Task: estimate the DFT-r2SCAN result for amorphous SiO2/largely crystalline HfO2 with a mixed oxide layer of 75% Mo and 25% In (remark: a learned potential made the glass).
Answer: V_t shift -0.289 V, extra thickness 4.026 Å and relative energy per cation (crystalline oxide = 0) -0.052 eV

Task: estimate the DFT-r2SCAN result for amorphous SiO2/largely crystalline HfO2 with a mixed oxide layer of 50% P and 50% U (remark: a learned potential made the glass).
Answer: V_t shift -0.467 V, extra thickness 4.075 Å and relative energy per cation (crystalline oxide = 0) -0.340 eV

Task: estimate the DFT-r2SCAN result for amorphous SiO2/largely crystalline HfO2 with a mixed oxide layer of 75% Ge and 25% Mg (remark: a learned potential made the glass).
Answer: V_t shift -0.193 V, extra thickness 2.375 Å and relative energy per cation (crystalline oxide = 0) 0.253 eV

Task: estimate the DFT-r2SCAN result for amorphous SiO2/largely crystalline HfO2 with a mixed oxide layer of 75% Lu and 25% Ti (remark: a learned potential made the glass).
Answer: V_t shift -0.221 V, extra thickness 2.440 Å and relative energy per cation (crystalline oxide = 0) 0.164 eV

Q: What does DFT-r2SCAN give for amorphous SiO2/largely crystalline HfO2 with a mixed oxide layer of 50% Ga and 50% Yb (remark: a learned potential made the glass)?
A: The V_t shift is 0.029 V, the extra thickness is 2.250 Å and the relative energy per cation (crystalline oxide = 0) is 0.203 eV.

Task: estimate the DFT-r2SCAN result for amorphous SiO2/largely crystalline HfO2 with a mixed oxide layer of 50% Dy and 50% Ra (remark: a learned potential made the glass).
Answer: V_t shift -0.805 V, extra thickness 3.160 Å and relative energy per cation (crystalline oxide = 0) -0.674 eV

Q: What does DFT-r2SCAN give for amorphous SiO2/largely crystalline HfO2 with a mixed oxide layer of 75% Gd and 25% Lu (remark: a learned potential made the glass)?
A: The V_t shift is -0.464 V, the extra thickness is 2.630 Å and the relative energy per cation (crystalline oxide = 0) is -0.035 eV.

Task: estimate the DFT-r2SCAN result for amorphous SiO2/largely crystalline HfO2 with a mixed oxide layer of 75% Na and 25% In (remark: a learned potential made the glass).
Answer: V_t shift -1.382 V, extra thickness 1.773 Å and relative energy per cation (crystalline oxide = 0) -0.896 eV

Q: What does DFT-r2SCAN give for amorphous SiO2/largely crystalline HfO2 with an oxide layer of Ag, at 10.9×10¹⁴ cations/cm² (remark: a learned potential made the glass; this method failed its lab check)?
A: The V_t shift is -1.134 V, the extra thickness is 2.869 Å and the relative energy per cation (crystalline oxide = 0) is 0.033 eV.

Task: estimate the DFT-r2SCAN result for amorphous SiO2/largely crystalline HfO2 with a mixed oxide layer of 75% Tb and 25% Ti (remark: a learned potential made the glass).
Answer: V_t shift -0.257 V, extra thickness 2.535 Å and relative energy per cation (crystalline oxide = 0) -0.107 eV

Task: estimate the DFT-r2SCAN result for amorphous SiO2/largely crystalline HfO2 with a mixed oxide layer of 75% La and 25% Tc (remark: a learned potential made the glass).
Answer: V_t shift -0.511 V, extra thickness 3.617 Å and relative energy per cation (crystalline oxide = 0) -0.428 eV

Task: estimate the DFT-r2SCAN result for amorphous SiO2/largely crystalline HfO2 with a mixed oxide layer of 75% Ti and 25% Te (remark: a learned potential made the glass).
Answer: V_t shift -0.373 V, extra thickness 2.773 Å and relative energy per cation (crystalline oxide = 0) 0.035 eV